Task: estimate the TM result for Ba1 In6 Mg2 Sr1 in C222 (-4.5% biaxial strain in the (001) plane, other dimensions held).
Answer: electronic DOS in a window of about ±0.2 eV centered on the Fermi energy 0.304 states/eV per atom

Q: What does LDA give for Cr2 Cu1 S4 in P2/m?
A: The electronic DOS in a window of about ±0.2 eV centered on the Fermi energy is 0.557 states/eV per atom and the maximum atom-resolved spin moment is 2.342 μ_B.

Task: estimate the LAK result for Y3AuZn2Al3 in P-62m.
Answer: electronic DOS in a window of about ±0.2 eV centered on the Fermi energy 0.410 states/eV per atom

Task: estimate the HSE06 result for B3 C1 Hf2 in Imm2 (-3% uniaxial strain along [010]).
Answer: electronic DOS in a window of about ±0.2 eV centered on the Fermi energy 0.235 states/eV per atom